Calculated properties

1. Co-Ga compound CoGa2 [P4/mmm, #123]: r2SCAN bulk modulus K 133 GPa
2. Ti4PdB6 [P-6m2]: r2SCAN bulk modulus K 224 GPa
3. hafnium tantalum nitride (Hf3TaN2) [P-3m1, #164]: r2SCAN bulk modulus K 218 GPa
4. Y2AlTeSeBr3Cl2 [P-1, #2]: r2SCAN bulk modulus K 9 GPa
5. ordered PbSe0.75S0.25 [Pm-3m, #221]: r2SCAN+rVV10 bulk modulus K 56 GPa
6. MgZnAsBr [P-3m1, #164]: r2SCAN bulk modulus K 25 GPa
7. CsKHfO3 [Pnma]: r2SCAN bulk modulus K 51 GPa
8. CuAu3Ga3AlTe8 [P2]: r2SCAN+rVV10 bulk modulus K 25 GPa
9. Hg2TaNbH2S4 [P-6m2, #187]: r2SCAN+rVV10 bulk modulus K 48 GPa
10. ZnAl2SiN4 [Pmn2_1, #31]: r2SCAN bulk modulus K 212 GPa
11. Sr2Bi2CuTi3O12 [C2, #5]: r2SCAN bulk modulus K 107 GPa
12. thallium indium tin telluride (Tl4In8Sn3Te19) [C2, #5]: r2SCAN+rVV10 bulk modulus K 19 GPa
13. cobalt tin germanide (Co3SnGe2) [Pnma, #62]: r2SCAN bulk modulus K 128 GPa
14. NaY2RuIrH12 [R3m, #160]: r2SCAN bulk modulus K 67 GPa
15. brannerite-type CdV2O6 [C2/m]: r2SCAN+U bulk modulus K 87 GPa
16. Li-Rh compound Li2Rh [R32, #155]: r2SCAN bulk modulus K 75 GPa